Computed values

With r²SCAN with the gap of HSE06, with independent particles, we obtain for SnTa<sub>2</sub>O<sub>6</sub> (space group P4) a maximum principal index of refraction at λ = 532 nm of 2.29.
Calculations on AcAuSn (space group F-43m) with DFT-r2SCAN yield a volume of 30.7 Å3/atom.
Calculations on NbOI<sub>2</sub> (space group C2) with r²SCAN+rVV10 yield a D<sub>calc</sub> of 5.55 g/cm^3, a decomposition energy (negative if stable) of -34 meV atom⁻¹ and a cohesive energy of 4.60 eV atom⁻¹.
Calculations on CoVO<sub>4</sub> (space group Cc) with r²SCAN+U with independent particles and r²SCAN+U's gap, at long wavelengths yield an index of refraction n(λ → ∞) at the independent-particle level of 3.10.
With DFT-r2SCAN, we obtain for HoIn (space group Pm-3m) (remark: 4f moments left out) a magnetization M of 0.00 Bohr magnetons per atom.
Calculations on Ba5P4 (space group Cmce) with r²SCAN+rVV10 yield a calculated minimum direct band gap of 1.30 eV.
Calculations on AcN (space group P6<sub>3</sub>mc) with DFT-r2SCAN yield a shear modulus of 18 GPa and a modulus of elasticity in tension of 50 GPa.
Calculations on CsCdBr<sub>2</sub>Cl (space group P4/mmm) with DFT-r2SCAN yield an E<sub>f</sub> of -1.58 eV atom⁻¹.
Calculations on Pt<sub>7</sub>Al<sub>3</sub>O<sub>6</sub> (space group P3m1) with DFT-r2SCAN yield a D<sub>calc</sub> of 13.50 g/cm^3, a decomposition energy (negative if stable) of 41 meV atom⁻¹ and an electronic density of states at the Fermi level N(E<sub>F</sub>) of 0.40 per eV per atom.
With DFT-HSE06, we obtain for CeV4O12 (space group P4/nbm) a calculated energy gap of 3.02 eV.
With r²SCAN+U, we obtain for Bi8Ni8O23 (space group Pmc21) a D<sub>calc</sub> of 8.41 g/cm^3 and a decomposition energy (negative if stable) of 27 meV atom⁻¹.
Calculations on the PbLa<sub>2</sub>S<sub>4</sub>(100) surface (space group I-42d) with DFT-r2SCAN yield an ionization potential (IP) of 5.03 eV.